Simulation summary

compound; symmetry; case; functional; remark; result
Ag2In3 intermetallic; P4/mbm; (1 0 0) facet, slab thickness = 11.2 Å; HSE06; -; computed E_g 0.00 eV
(1 0 0)-oriented ordered Mg0.4Cd0.4Hg0.2Te surface; Imm2; slab thickness = 4.6 Å; WC; -; valence band maximum below the vacuum level 5.56 eV
FePt3Ga intermetallic; C2/c; (0 0 1) facet, slab thickness = 6.6 Å; HSE06; -; "average DOS within approximately ±0.2 eV of the Fermi level 0.296 states/eV per atom; largest on-site spin moment 3.709 μ_B"
TiFe4Au intermetallic; F-43m; -; LDA; -; "average DOS within approximately ±0.4 eV of the Fermi level 1.074 states/eV per atom; DOS spin polarization near E_F -12.06 %; largest on-site spin moment 1.658 μ_B"
ordered Hf1.5Zr0.5N; P-3m1; neutral nitrogen interstitial (N_i), 36 atoms per supercell; HSE06; -; average DOS within approximately ±0.4 eV of the Fermi level 0.397 states/eV per atom
molybdenum nickel germanide MoNiGe; Pnma; -; PBEsol; -; volume 13.2 Å³ per atom
cesium magnesium cadmium arsenide CsMg3CdAs3; Pmm2; -; evGW0@PBEsol; -; "computed largest gap near E_F 1.542 eV; computed energy gap between occupied and unoccupied states 1.542 eV"
barium bismuth oxide Ba5Bi2O2; P4/mmm; selenium at the bismuth position (Se_Bi) (12-fold site), 1 of 8 replaced; DD-r²SCANH; doubtful; net spin magnetization integrated over the cell 1 μ_B
ordered Cs0.5K0.5VN2; I-4m2; -; DD-PBE0; -; computed E_g 0.83 eV
LaTaO4 (lanthanum tantalate); C2/c; -; MACE-MPA-0+D3(BJ) (machine-learned potential); -; formation energy -3.48 eV per atom
(0 0 1)-oriented CdGa2GeO6 surface; C2/c; slab thickness = 7.9 Å; vdW-DF2; -; conduction band minimum below the vacuum level 6.09 eV
PtCu4Ga intermetallic; P-3m1; (11-20) facet, slab thickness = 8.3 Å; optB88-vdW; -; vacuum work function 4.96 eV
Mg2Pd3Zn; P4/mmm; (110) surface, 6.3 Å film; WC; -; average DOS within approximately ±0.2 eV of the Fermi level 0.447 states/eV per atom
InAl3P2Sb2; P3m1; (11-20) surface, 10.4 Å film; PBEsol; -; surface energy 0.54 J/m^2
rubidium gallium bismuth hydride RbGaBiH; P3m1; selenium at the bismuth position (Se_Bi), 1 of 9 replaced; r2SCAN; doubtful; substitution energy E_sub -0.68 eV
Y5Rh2Au intermetallic; Fmmm; palladium at the gold position (Pd_Au), 1 of 4 replaced; PET-OMAD-S (machine-learned potential); -; substitution energy E_sub 0.13 eV
ordered Zn0.5Cd0.5As4; P-1; -; MACE-MPA-0 (machine-learned potential); -; θ_D from elastic constants 208.4 K
sodium manganese hydride Na2MnH6; Fm-3m; -; LDA (VWN); -; "orientationally averaged effective hole mass (harmonic average) 0.948 mₑ; largest on-site spin moment 2.842 μ_B"
Y3ScIr4 intermetallic; P4/mmm; -; r2SCAN; -; average DOS within approximately ±0.4 eV of the Fermi level 0.359 states/eV per atom
CoPd2Ni5 intermetallic; Immm; (0 0 1) facet, slab thickness = 22.5 Å; BEEF-vdW; -; total magnetic moment per atom 0.70 Bohr magnetons per atom
ScNi2Al2 intermetallic; P4/nmm; (1 0 0) facet, slab thickness = 5.7 Å; r2SCAN; -; vacuum work function 4.24 eV
bcc vanadium; -; -; PBEsol+DMFT; -; "maximum long-time d-shell magnetic moment in the paramagnetic phase 0.348 μ_B; max. instantaneous d moment 1.930 μ_B"
copper tin antimonide Cu3SnSb; P2_1/m; -; HSE06; -; volume 17.3 Å³ per atom
Ta4Rh5; I4/mmm; (100) surface, 4.2 Å film; r²SCAN+SOC; -; vacuum work function 4.46 eV